Calculated properties

Task: estimate the rev-vdW-DF2 result for Ti(CH2)(CH3)Cp2 adsorbed on Si/Ti-terminated Ti5Si3(0001) (remark: a bond is so stretched that an adsorbate may be little more than its pieces; the program warned about an electronic state; an adsorbate's ring lies on the surface, and has nearly left its metal).
Answer: longest C-C bond length in the adsorbate 1.55 angstrom